Computed values

BaAg (Pm-3m)
functional: DFT (r2SCAN)
interband ε2 at 3 eV: 9.1
interband ε2 at 5 eV: 4.6

SrCaAgGa (Amm2)
functional: DFT (r2SCAN)
interband ε2 at 3 eV: 5.3
interband ε2 at 5 eV: 3.8

HfAsTe (Immm)
functional: DFT (r2SCAN)
interband ε2 at 0.5 eV: 23
interband ε2 at 0.75 eV: 22
interband ε2 at 1 eV: 26
interband ε2 at 1.25 eV: 40
interband ε2 at 1.5 eV: 21
interband ε2 at 2 eV: 10

Ni4PdSe8 (C2/m)
functional: DFT (r2SCAN)
interband ε2 at 0.5 eV: 69
interband ε2 at 0.75 eV: 45
interband ε2 at 1 eV: 36
interband ε2 at 1.25 eV: 30
interband ε2 at 1.5 eV: 28
interband ε2 at 2 eV: 16

Ti4WIr5 (P4/mmm)
functional: DFT (r2SCAN)
interband ε2 at 0.5 eV: 26
interband ε2 at 0.75 eV: 15
interband ε2 at 1 eV: 9.4
interband ε2 at 1.25 eV: 10
interband ε2 at 1.5 eV: 14
interband ε2 at 2 eV: 29

Ba2CaPd3Bi4 (P-4m2)
functional: r2SCAN+rVV10
interband ε2 at 3 eV: 12
interband ε2 at 5 eV: 6.9

Ti2CoRh (P4/mmm)
functional: DFT (r2SCAN)
interband ε2 at 3 eV: 22
interband ε2 at 5 eV: 12

W6MoCr (Cmmm)
functional: DFT (r2SCAN)
interband ε2 at 0.5 eV: 61
interband ε2 at 0.75 eV: 84
interband ε2 at 1 eV: 38
interband ε2 at 1.25 eV: 30
interband ε2 at 1.5 eV: 28
interband ε2 at 2 eV: 25

Sr3Ni3Ga8 (Immm)
functional: DFT (r2SCAN)
interband ε2 at 0.5 eV: 51
interband ε2 at 0.75 eV: 38
interband ε2 at 1 eV: 37
interband ε2 at 1.25 eV: 30
interband ε2 at 1.5 eV: 24
interband ε2 at 2 eV: 20

RuZn5 (Immm)
functional: DFT (r2SCAN)
interband ε2 at 0.5 eV: 19
interband ε2 at 0.75 eV: 18
interband ε2 at 1 eV: 15
interband ε2 at 1.25 eV: 15
interband ε2 at 1.5 eV: 22
interband ε2 at 2 eV: 13

NbMoB3 (Cmcm)
functional: DFT (r2SCAN)
interband ε2 at 0.5 eV: 68
interband ε2 at 0.75 eV: 69
interband ε2 at 1 eV: 64
interband ε2 at 1.25 eV: 54
interband ε2 at 1.5 eV: 39
interband ε2 at 2 eV: 21

LaRuGe (P4/nmm)
functional: DFT (r2SCAN)
interband ε2 at 0.5 eV: 15
interband ε2 at 0.75 eV: 18
interband ε2 at 1 eV: 25
interband ε2 at 1.25 eV: 19
interband ε2 at 1.5 eV: 16
interband ε2 at 2 eV: 20

Sc3Au4Al2 (C2/m)
functional: DFT (r2SCAN)
interband ε2 at 3 eV: 10
interband ε2 at 5 eV: 8.9

SRO (SrRuO3) (R-3c)
functional: DFT (r2SCAN)
interband ε2 at 3 eV: 5.9
interband ε2 at 5 eV: 2.9

Ca3Ga2Sn2 (C2/m)
functional: DFT (r2SCAN)
interband ε2 at 3 eV: 13
interband ε2 at 5 eV: 7.2

V2MoRh (P4/mmm)
functional: DFT (r2SCAN)
interband ε2 at 0.5 eV: 91
interband ε2 at 0.75 eV: 71
interband ε2 at 1 eV: 74
interband ε2 at 1.25 eV: 53
interband ε2 at 1.5 eV: 59
interband ε2 at 2 eV: 36

Mg2IrAu (I4/mmm)
functional: DFT (r2SCAN)
interband ε2 at 0.5 eV: 19
interband ε2 at 0.75 eV: 28
interband ε2 at 1 eV: 23
interband ε2 at 1.25 eV: 28
interband ε2 at 1.5 eV: 25
interband ε2 at 2 eV: 18

MnP-type zirconium monotelluride (Pnma)
functional: DFT (r2SCAN)
interband ε2 at 0.5 eV: 35
interband ε2 at 0.75 eV: 32
interband ε2 at 1 eV: 19
interband ε2 at 1.25 eV: 17
interband ε2 at 1.5 eV: 19
interband ε2 at 2 eV: 15

YNi3ZnB (P6/mmm)
functional: DFT (r2SCAN)
interband ε2 at 0.5 eV: 51
interband ε2 at 0.75 eV: 60
interband ε2 at 1 eV: 33
interband ε2 at 1.25 eV: 31
interband ε2 at 1.5 eV: 22
interband ε2 at 2 eV: 14

Zr2RuB6 (Pbam)
functional: DFT (r2SCAN)
interband ε2 at 0.5 eV: 79
interband ε2 at 0.75 eV: 54
interband ε2 at 1 eV: 46
interband ε2 at 1.25 eV: 26
interband ε2 at 1.5 eV: 21
interband ε2 at 2 eV: 17

CuAg2Zn4 (C2/m)
functional: DFT (r2SCAN)
interband ε2 at 0.5 eV: 78
interband ε2 at 0.75 eV: 70
interband ε2 at 1 eV: 48
interband ε2 at 1.25 eV: 38
interband ε2 at 1.5 eV: 30
interband ε2 at 2 eV: 17

FePdP6 (C2/m)
functional: DFT (r2SCAN)
interband ε2 at 3 eV: 19
interband ε2 at 5 eV: 14

Sr2MgSn2 (C2/m)
functional: DFT (r2SCAN)
interband ε2 at 3 eV: 15
interband ε2 at 5 eV: 4.6

V3Fe4Al (Pmmm)
functional: DFT (r2SCAN)
interband ε2 at 0.5 eV: 82
interband ε2 at 0.75 eV: 52
interband ε2 at 1 eV: 35
interband ε2 at 1.25 eV: 29
interband ε2 at 1.5 eV: 25
interband ε2 at 2 eV: 18

Zr2Pd2Au (Cmcm)
functional: DFT (r2SCAN)
interband ε2 at 3 eV: 12
interband ε2 at 5 eV: 12

BaMg10Ag2 (Fmmm)
functional: DFT (r2SCAN)
interband ε2 at 3 eV: 5.3
interband ε2 at 5 eV: 1.7

CsHg3F9 (P6/mmm)
functional: DFT (r2SCAN)
interband ε2 at 0.5 eV: 7.0
interband ε2 at 0.75 eV: 3.8
interband ε2 at 1 eV: 1.6
interband ε2 at 1.25 eV: 0.80
interband ε2 at 1.5 eV: 0.21
interband ε2 at 2 eV: 0.09

Hf5AuSb3 (P63/mcm)
functional: DFT (r2SCAN)
interband ε2 at 3 eV: 12
interband ε2 at 5 eV: 12

L12 ZrRh3 (Pm-3m)
functional: DFT (r2SCAN)
interband ε2 at 3 eV: 22
interband ε2 at 5 eV: 11

NaCl-type tin antimonide
functional: r2SCAN+rVV10
interband ε2 at 3 eV: 5.6
interband ε2 at 5 eV: 2.7

V4SnC2As (P-6m2)
functional: DFT (r2SCAN)
interband ε2 at 3 eV: 14
interband ε2 at 5 eV: 16

CaAlGe (Pnma)
functional: DFT (r2SCAN)
interband ε2 at 3 eV: 19
interband ε2 at 5 eV: 6.4